First-principles data

| Formula | Case | Theory | Remark | d_min(Ru–Si), adsorbate Ru to surface Si [angstrom] | Shortest ruthenium-ruthenium bond from adsorbate to surface [angstrom] | d_min(C–Ru), adsorbate C to surface Ru [angstrom] | Length of the longest Ru-C bond within the adsorbed species [angstrom] | Length of the longest C-O bond within the adsorbed species [angstrom] |
|---|---|---|---|---|---|---|---|---|
| Ru(CO)4 adsorbed on the Ru/Si-terminated (110) facet of RuSi with CsCl-type structure at an Cl precoverage of 5.1 per nm² | A = 0.97 nm² | rev-vdW-DF2 | the layer rearranges into a higher form than its reference, and a lower one may exist | 2.55 | 2.86 | 2.04 | 2.16 | 1.17 |